Calculations on SrZnSb3 (C2/m) with the learned potential PET-MAD, at its own relaxed structure and not DFT's yield a volume in a learned potential, at its own relaxed structure of 34.19 Å³ per atom, a formation energy in a learned potential, at its own relaxed structures of -0.447 eV per atom and an energy above rivals in a learned potential, at its own relaxed structures of 110 meV per atom.
With r²SCAN+rVV10, we obtain for trigonal WFeBi2 (P3, trigonal) a volume of 25 Å³ per atom.
Calculations on SrBr2 (P4/n) with hybrid DFT (HSE06) yield a calculated least direct gap of 5.54 eV.
With DFT (r2SCAN), we obtain for tetragonal MgPt4Hg3 (I4/mmm, tetragonal) a density of 17.07 g/cm³, an energy above competing phases of 139 meV/atom, a cohesive energy of 3.47 eV/atom and a states at Fermi level of 0.26 per eV per atom.
With DFT (r2SCAN), we obtain for monoclinic YScMnNiIr (P21/c, monoclinic) (no spin) a volume of 17 Å³ per atom.
With r²SCAN+rVV10, we obtain for monoclinic NiSnSb2S6 (P21/c, monoclinic) a calculated band gap of 0.9 eV.
Calculations on hexagonal Ru3Rh (P63/mmc, hexagonal) with DFT-PBEsol yield a volume of 13 Å³ per atom.
Calculations on tetragonal Ti3OsIr (P4mm, tetragonal) with DFT (r2SCAN) yield a bulk modulus of 216 GPa.
With r²SCAN+rVV10, we obtain for Ag2CuSbO4 (P1) a formation energy of -0.9 eV per atom.
Calculations on FeAsTe (P21/c) with DFT-PBEsol yield a shear modulus of 101.1 GPa and a Young's modulus of 241 GPa.
With r²SCAN+rVV10, we obtain for monoclinic GaS2 (P21/c, monoclinic) a density of 3.17 g/cm³, an energy above competing phases of 47 meV/atom and a cohesive energy of 3.69 eV/atom.
Calculations on triclinic Tm4LuOsTe4 (P-1, triclinic) with r²SCAN+rVV10 yield a density of 9.36 g/cm³, an energy above competing phases of 0 meV/atom and a states at Fermi level of 0.31 per eV per atom.
With r²SCAN+U, we obtain for triclinic Fe17Ti7O32 (P1, triclinic) a largest atomic moment of 3.92 μB, a magnetisation of 1.13 T and a lead of parallel spins over the best other order of -30 meV per magnetic atom.
Calculations on Cu2SiO5 (P-1) with DFT (r2SCAN) yield a largest atomic moment of 0.58 μB, a magnetisation of 0.06 T, a size of the spin polarisation at Fermi level of 99 % and a lead of parallel spins over the best other order of 5 meV per magnetic atom.
Calculations on orthorhombic bismuth(III) oxide (Pmn21, orthorhombic) with DFT (r2SCAN) yield a magnetic moment of 0.0 μB per atom.
Calculations on tetragonal platinum monosulfide (P42/m, tetragonal) with hybrid DFT (HSE06) yield a magnetic moment of 0.0 μB per atom.
With r²SCAN+U, we obtain for monoclinic MnV4O5 (C2/m, monoclinic) a largest atomic moment of 4.17 μB, a magnetisation of 0.00 T and a lead of parallel spins over the best other order of -265 meV per magnetic atom.
With DFT (r2SCAN), we obtain for Ruddlesden-Popper Sr2HfO4 a shear modulus of 78 GPa and a Young's modulus of 195 GPa.
With r²SCAN+U, we obtain for tetragonal CoWBO6 (P4/nnc, tetragonal) a formation energy of -1.8 eV per atom.
Calculations on Li5Cr6O12 (C2/c) with hybrid DFT (HSE06) yield a mean altermagnetic splitting in HSE06 of 0.045 eV.
Calculations on trigonal Ti2Ta4Cr11Si (P-3m1, trigonal) with DFT (r2SCAN) yield a formation energy of -0.1 eV per atom.
With r²SCAN+rVV10, we obtain for hexagonal rubidium lead trichloride (P63/mmc, hexagonal) a formation energy of -1.7 eV per atom.
With r²SCAN+rVV10, we obtain for the orthorhombic Mn2ZnSn(110) surface (Cmcm, orthorhombic) a work function of 4.3 eV.
With DFT (r2SCAN), we obtain for orthorhombic LiFeSiO4 (C2221, orthorhombic) a bulk modulus of 58 GPa.